compound  space group  system  functional  remark  result  experiment
monoclinic Si2H2Cl4  P21/c, monoclinic  -  HSE06+D3(BJ)  -  calculated smallest direct gap 5.785 eV  -
triclinic C3H5N9  P-1, triclinic  -  r²SCAN  -  calculated smallest direct gap 3.734 eV  -
trigonal HfPt2S2Se4  P3m1, trigonal  at 1.5 GPa  LDA  doubtful: the gap is so narrow that the bands may be crossed or inverted  calculated smallest direct gap 0.745 eV  -
hexagonal MgCdZnSe3  P63mc, hexagonal  -  SCAN0  -  calculated smallest direct gap 3.020 eV; median energy of the optical transitions 7.559 eV  -
rhombohedral C4F6  R-3m, rhombohedral  +1% equibiaxial strain in (0001)  HISS  -  calculated smallest direct gap 8.528 eV  -
Cd2SeTe  P-4m2  -  LDA (VWN)  -  calculated smallest direct gap 0.257 eV  -
orthorhombic CuInTe2  Pmn21, orthorhombic  -  HSE06  -  calculated smallest direct gap 0.418 eV  CuInTe2 (chalcopyrite, I-42d): band gap 0.95 eV (298 K)
hexagonal AuRhS2  P63/mmc, hexagonal  -  N12  -  calculated smallest direct gap 1.124 eV  -
trigonal Ca2PbCl6  P-31m, trigonal  -  SOGGA11-X  -  calculated smallest direct gap 6.667 eV  -
SnGe5Se5Te  P3m1  -  HSE06  -  calculated smallest direct gap 0.791 eV  -
tetragonal ordered Si0.125Ge0.875  P-4m2, tetragonal  -  GGA-PBEsol  -  calculated smallest direct gap 0.315 eV  -
orthorhombic Ca2SnO4  Pbam, orthorhombic  +1.5% equibiaxial strain in (001)  HSE06  -  calculated smallest direct gap 4.505 eV; energy relative to the unstrained cell 4.528 meV/atom; mean in-plane stress, positive in tension 3.840 GPa  unstrained Ca2SnO4 (Pbam): band gap 5.05 eV